First-principles data

Ta-doped Σ13 (320)[001] symmetric tilt grain boundary in fcc Cu, one solute atom per 0.69 nm² by PBEsol (remark: the same calculation in r2SCAN missed its lab check) => segregation energy at the most stable site, relative to a substitutional site in bulk Cu (negative = favorable segregation) -0.81 eV
W at the coincidence heterointerface formed by Ta-terminated trigonal Ta₂N(0001) and Cu(111), one solute atom per 0.72 nm², matched at 13:9 surface cells, rotated by 13.9°, Ta2N strained by -1.2% and -1.2% by PBEsol (remark: not checked against measurements; an idealized interface, with no sites tried inside the Ta2N) => segregation energy at the most stable site, relative to a substitutional site in bulk Cu (negative = favorable segregation) -0.98 eV
Ni at the Cu(001)/TiN(001) coincidence interface, substituting for Cu 3.2 Å from the interface plane, one solute atom per 0.83 nm², matched at 13:9 surface cells, rotated by 33.7°, TiN strained by 1.5% and 1.5% by r2SCAN (remark: not checked against measurements; an idealized interface, with no sites tried inside the TiN) => E_seg relative to a substitutional site in bulk Cu (negative if bound) 0.02 eV
Se-segregated Cu(111)/Ru(0001) coincidence interface, substituting on the most open Cu site, one solute atom per 0.72 nm², matched at 13:12 surface cells, rotated by 16.1°, Ru strained by -2.7% and -2.7% by r2SCAN (remark: not checked against measurements; an idealized interface, with no sites tried inside the Ru) => E_seg relative to a substitutional site in bulk Cu (negative if bound) -0.43 eV
Ru at the Cu/α-Al₂O₃ coincidence phase boundary, (111) plane of Cu against the O-terminated (0001) plane of α-Al₂O₃, substituting for Cu 2.8 Å from the interface plane, one solute atom per 0.72 nm², matched at 13:4 surface cells, rotated by 13.9°, Al2O3 strained by -4.2% and -4.2% by r2SCAN (remark: not checked against measurements; an idealized interface, with no sites tried inside the Al2O3; the host has moments that may be an artifact) => E_seg relative to a substitutional site in bulk Cu (negative if bound) 0.07 eV
Mg-segregated Cu(111)/W(110) coincidence interface, one solute atom per 1.11 nm², matched at 10:8 surface cells, rotated by 5.3°, W strained by -0.3% and -2.3% by r2SCAN (remark: not checked against measurements; an idealized interface, with no sites tried inside the W) => segregation energy at the most stable site, relative to a substitutional site in bulk Cu (negative = favorable segregation) -0.10 eV
Zr at the Cu(111)/B1-TaN(111) CSL interface (Ta termination), substituting for Cu 3.2 Å from the interface plane, one solute atom per 0.72 nm², matched at 13:9 surface cells, rotated by 13.9°, TaN strained by -2.3% and -2.3% by r2SCAN (remark: not checked against measurements; an idealized interface, with no sites tried inside the TaN; the partner has distorted) => E_seg relative to a substitutional site in bulk Cu (negative if bound) -0.33 eV
In segregated to the coincidence interface between Cu(111) and Al-terminated wurtzite AlN(0001), one solute atom per 0.72 nm², matched at 13:9 surface cells, rotated by 13.9°, AlN strained by -2.2% and -2.2% by PBEsol (remark: not checked against measurements; an idealized interface, with no sites tried inside the AlN) => segregation energy at the most stable site, relative to a substitutional site in bulk Cu (negative = favorable segregation) -0.17 eV
In at the Cu(111)/h-BN interface (coherent, 2 BN layers), substituting on the most open Cu site, one solute atom per 0.66 nm², matched at 1:1 surface cells, rotated by 0°, BN strained by 0.7% and 0.7% by r²SCAN+rVV10 (remark: not checked against measurements; an idealized interface, with no sites tried inside the BN) => E_seg relative to a substitutional site in bulk Cu (negative if bound) -0.89 eV
La at the coincidence interface of Cu(111) with bcc Ta(110), one solute atom per 0.78 nm², matched at 14:10 surface cells, rotated by 10.2°, Ta strained by 3.1% and -2.7% by RPBE (remark: not checked against measurements; an idealized interface, with no sites tried inside the Ta) => segregation energy at the most stable site, relative to a substitutional site in bulk Cu (negative = favorable segregation) -0.92 eV